Calculated properties

* Ba4 Ir1 Sr5 in I4/mmm: r2SCAN+SOC density of states within about 0.4 eV of the Fermi level 1.083 states/eV per atom
* Al4 W1 in P1, Cu_Al defect (site 5 of 7), 1/24 substitution: vdW-DF-C09 density of states within about 0.4 eV of the Fermi level 0.337 states/eV per atom
* Fe4Pd3Pt2 in Imm2: HISS (remark: doubtful: the cells may be in different spin or electronic states, so their differences needn't come from the stated change) density of states within about 0.4 eV of the Fermi level 0.262 states/eV per atom, spin polarisation near the Fermi level -17.66 %
* V4CrMn3 in P4/mmm: PBEsol (remark: doubtful: the average over energy may be far from the value at the Fermi level itself, and can even change the other way) density of states within about 0.4 eV of the Fermi level 0.582 states/eV per atom